Calculated properties

With PBEsol, we obtain for a Sn-on-Al substitution in ordered Ga0.8Al0.2As [#82] (1/4 substitution) a calculated largest energy gap near the Fermi level of 0.432 eV and a calculated electronic gap between occupied and empty levels of 0.000 eV. Experiment gives Ga0.8Al0.2As (alloy, F-43m) a band gap of 1.76 eV (film, low temperature, -400 mV bias, photocurrent onset).
Calculations on ordered PdSe0.5S1.5 [#4] with HSE06 yield a calculated largest energy gap near the Fermi level of 1.122 eV and a calculated electronic gap between occupied and empty levels of 1.122 eV.
Calculations on As5In6P [#157] with PET-OMat-S+D3(BJ) (machine-learned potential) yield a mean atomic volume of 28.1 Å³/atom.
Calculations on Al2Ir2La (1 0 0) [#129] (6.4 Å thin film) with r²SCAN+D3(BJ) yield an average DOS within approximately ±0.2 eV of the Fermi level of 0.563 states/eV per atom.